{"compound": "BiPt2Y2", "space_group": "#127", "system": "(100) facet, 7.9 Å film", "method": "PBEsol", "remark": "doubtful", "density of states within about 0.2 eV of the Fermi level [states/eV per atom]": 0.418}
{"compound": "CuAuZr", "system": "(100) surface slab, about 8 Å thick", "method": "PBEsol", "density of states within about 0.2 eV of the Fermi level [states/eV per atom]": 0.757}
{"compound": "HfPdCu", "space_group": "I4mm", "system": "(110) surface, 9.5 Å film", "method": "r²SCAN+SOC", "density of states within about 0.2 eV of the Fermi level [states/eV per atom]": 0.456}
{"compound": "Pd6Cu5Ge", "system": "(010) film, about 13 Å thick (on the ordered crystal's own axes), with Ni for the outermost Cu", "method": "r²SCAN", "density of states within about 0.2 eV of the Fermi level [states/eV per atom]": 0.569, "spin polarisation near the Fermi level [%]": -46.51, "largest spin moment on one atom [μB]": 1.069}
{"compound": "Ga2Zn2Hf", "space_group": "#63", "system": "(110) facet, 7.6 Å film", "method": "optPBE-vdW", "remark": "doubtful", "density of states within about 0.2 eV of the Fermi level [states/eV per atom]": 0.346}
{"compound": "Sc3Ir2In3", "space_group": "P-62m", "method": "BEEF-vdW", "density of states within about 0.2 eV of the Fermi level [states/eV per atom]": 0.718}
{"compound": "MoW2ZrN2", "space_group": "#99", "system": "(110) facet, 8.5 Å film", "method": "PBEsol", "density of states within about 0.2 eV of the Fermi level [states/eV per atom]": 0.699}
{"compound": "Ti2Ru3Ni2Al3", "space_group": "P4mm", "method": "r²SCAN+rVV10", "density of states within about 0.2 eV of the Fermi level [states/eV per atom]": 0.307}